## PbMg₂Si (P6₃/mmc)
GGA-PBEsol results
lattice parameter a: 4.958 angstrom
c: 9.168 angstrom
density: 4.830 g/cc
mean NN distance: 2.947 angstrom